[PBEsol on HSE06 geometries] ZnO (zinc oxide), Ag-on-Zn substitution neighboring a Na-on-Zn substitution, charge -1, spin 1/2, about Cs symmetry, nucleus: O with 3 Zn at 1.94 to 1.95 Å and 1 Ag at 2.26 Å, 2.26 Å from the atom with the most spin, mean of 2 alike (remark: sensitive to the k-mesh): Fermi contact hyperfine coupling a_iso of ¹⁷O = -18.1 MHz, uniaxial hyperfine constant b of the oxygen-17 nucleus (A∥ = a + 2b) = -14.6 MHz, spin-up minus spin-down electron count in the atom's Voronoi cell = 0.091 electrons
[HSE06 on r²SCAN geometries] InAs:Pb (F-43m, [Pb] = 1.1×10²¹ cm⁻³, 6.25% of the In sublattice), regular array of uncharged dopant atoms, r2SCAN+rVV10-optimized cell of the undoped host, spin-orbit effects omitted (remark: not checked against measurements; unreliable, as the coarse k-mesh may polarize the carriers falsely; its carriers are neither clearly free nor bound): total magnetic moment per dopant = 0.50 μB, Pb magnetic moment = 0.07 μB, spin magnetic moment on the atoms coordinating Pb = 0.19 μB
[PBEsol on HSE06 geometries] GaN (gallium nitride), Mg-on-Ga substitution neighboring a Mn-on-Ga substitution, charge +1, spin 1, about Cs symmetry, nucleus: Ga with 4 N at 1.93 to 2.05 Å, 3.19 Å from the atom with the most spin (remark: the isotropic part lacks core polarization): Fermi contact term for ⁶⁹Ga = 26.1 MHz, ⁶⁹Ga anisotropic hyperfine parameter b (A∥ = a + 2b) = 2.00 MHz
[PBEsol on r²SCAN geometries] NiSi2 (nickel silicide) in No. 225, vacancy-mediated migration of Sb, substitutional on the Si site, paired with V_Si (remark: the same calculation in r2SCAN missed its lab check; an upper bound): activation energy of diffusion at a fixed vacancy concentration = 0.70 eV
[LAK on r²SCAN geometries] Ga-Zn-O in the amorphous phase (Ga:Zn at. ratio 5:1), Ga atom (bonded to 4 O and 1 H; to 4 O without the defect; 1.73 Å from the defect) at interstitial H (charge -1; as H on metal; nearest metals Zn at 1.7 Å, Ga at 1.7 Å, Ga at 2.6 Å, Ga at 2.6 Å and Ga at 3.3 Å) (remark: such values missed their lab check; a learned potential made the glass; usually not the lowest form at this charge): ⁷¹Ga quadrupolar coupling constant C_Q = 22.3 MHz
[rev-vdW-DF2//r²SCAN+rVV10] otherwise H-covered Ge(001)-2×1, reaction SiH3Cl(g) → SiH3* + Cl* (dissociative adsorption; SiH3 goes to the Ge atom and Cl to the Sn atom) at neighbouring atoms of two dimers in one row (bare Ge and bare Sn), 2.56 nm² cell (remark: r2SCAN+rVV10 missed its lab check on barriers): activation barrier from the adsorbed state = 0.60 eV, transition-state energy relative to the separated reactants = 0.19 eV, E_a,rev = 1.47 eV, overall barrier height, largest energy difference between any state and a later, higher one = 0.60 eV
[r²SCAN molecular dynamics] bare W(100) surface, recoil ejection of W from the surface, impulse to the outermost W atom at 25° from the outward normal along a random open azimuth, 9 W–W bonds to the surface, 0.80 nm² surface cell at 0 K (remark: this method missed its lab check on differences between elements' cohesive energies; r2SCAN probably overstates the slab's magnetism; the free atom's calculated spin isn't the real one's; a weaker kick sends it skimming sideways, and might free it in the end): recoil ejection threshold = 13.2 eV, threshold recoil energy as a multiple of the removal energy without relaxation = 1.69
[HSE06 + one-dimensional multiphonon theory] diamond-cubic Ge in Fd-3m, S on Ge's site next to a vacancy of Ge, net spin 1 μB at charge -1 and 0 μB at charge -2 (remark: less sure for a partly filled level; depends on the cell's size; from an extrapolated curve; other routes probably dominate; such values missed their lab check badly, and real capture can be far faster): direct NMP electron capture cross section, 300 K, charge state -1 = 2e-18 cm², direct NMP electron capture cross section, 150 K, charge state -1 = 2.2e-20 cm², direct NMP electron capture cross section, 450 K, charge state -1 = 1.4e-17 cm², electron capture coefficient C_n at 300 K by direct multiphonon capture, initial charge state -1 = 5.1e-11 cm³/s, activation energy of the electron capture cross-section near 300 K, charge state -1 = 0.14 eV, direct multiphonon-emission cross section for valence-band hole capture at 300 K, q = -2 = 4e-23 cm²
[HSE] ordered Hf0.5Zr0.5O2 in No. 7, W-on-Hf substitution neighboring the Hf vacancy, polar orthorhombic phase, Hf and Zr in alternate (001) planes, charge -1, spin 1/2, about C1 symmetry, nucleus: Zr with 7 O at 2.03 to 2.30 Å, 4.17 Å from the atom with the most spin (remark: this charge is never the stable one; the isotropic part lacks core polarization): anisotropic component (A∥ − A_iso)/2 of the ⁹¹Zr hyperfine tensor = -2.79 MHz
[DD-PBE0 on r²SCAN geometries] Ir interstitial in a-Si2N2O, lowest-energy site per supercell, averaged over supercells (remark: not checked against measurements; a learned potential made the glass; the guest binds to a flaw of the glass in some cells): transition level ε(+3/+2) measured from the VBM = 0.42 eV, transition level ε(+2/+1) measured from the VBM = 1.16 eV, transition level ε(+1/0) measured from the VBM = 1.55 eV, transition level ε(0/-1) measured from the VBM = 2.87 eV
[PBEsol ΔSCF on HSE06 geometries] GaN(0001) with an overlayer of Al2O3, Ga atom (bonded to 4 N at 1.90 to 1.96 Å; 4.0 Å from the defect's centre; 3.5 Å into the GaN from the interface at the Ga face (0001) of GaN) at interstitial H (charge -1; 0.1 Å into the amorphous Al2O3 from the interface at the Ga face (0001) of GaN) in a stack (remark: atoms' shifts narrowly missed their lab check; one small model of the interface; the glass has partly ordered): Ga 2p core-level shift relative to the same atom in the defect-free structure = -0.53 eV, initial-state contribution to the Ga 2p core-level shift relative to the same atom without the defect = -0.51 eV, final-state contribution to the Ga 2p core-level shift relative to the same atom without the defect = -0.02 eV
[PBE0-D3(BJ)/SMD//B3LYP-D4 with no outer waters] aqueous conversion of [Mo(C2H4NO2)(OH)3(H2O)] (distorted octahedral, triplet, ligand bound by 1 amine N and 1 carboxyl O) to [MoO(C2H4NO2)(OH)(H2O)2] (octahedral, singlet, ligand bound by 1 amine N and 1 carboxyl O), balanced by liquid water; ligand, in any protonation state: glycinate (remark: not checked against measurements): ΔG⦵ at 25 °C = 29.7 kJ mol⁻¹
[r²SCAN molecular dynamics] hydroxylated monoclinic HfO2(-111), with 2.3 terminal OH and 2.3 bridging OH per nm², one impact of a neutral 25 eV Ar atom, incident along the normal, on a line that passes 0.89 Å from O 1.8 Å below the top and 1.97 Å from O 1.3 Å below the top, slab at 0 K, depths below the host's highest atom, negative above it (remark: the total energy wasn't well conserved; one trajectory, not a mean): kinetic energy of the substrate at t = 1.2 fs = 0.00 eV, kinetic energy of the substrate at t = 7.1 fs = 0.00 eV, kinetic energy of the substrate at t = 13 fs = 0.00 eV, kinetic energy of the substrate at t = 18.9 fs = 0.04 eV, kinetic energy of the substrate at t = 26.3 fs = 1.68 eV, kinetic energy of the substrate at t = 33.4 fs = 7.33 eV
[HISS] tetragonal GeO2, Hg-on-Ge substitution, total magnetic moment 1 μB for q = +1 and 2 μB for q = 0: offset ΔQ of the potential energy curve minima for charge states +1 and 0 = 1.25 amu^½ Å, peak atomic displacement for the +1/0 charge-state pair = 0.10 Å
[r²SCAN+rVV10] borosilicate glass with four B to 15 Si (modelled as Si30B8O72), one H2O molecule, at one cell's lowest site, centred 2.54 Å from the nearest atom of the undisturbed glass, closest contact H to O 2.02 Å, at rest (remark: the glass is a bond-switching model): net Bader charge on the molecule = 0.01 e, max. bond length (molecule) = 0.972 Å, maximum host-atom displacement = 0.10 Å, strain energy E_strain of the host glass = 0.10 eV
[r²SCAN+rVV10] substrate-free ZrO2 film 6 cation layers thick, cut parallel to the (001) plane of the monoclinic P21/c crystal, N-doped on O sites in a 2×1 cell, 2 N and 1 O vacancy per 54 Å² cell, bare, dopants in the second cation layer (remark: this method missed its lab check; includes a move of the O vacancy to the surface; the doped film is only metastable with the dopants in the middle): segregation energy (mid-slab reference, negative values favourable) = -0.306 eV per N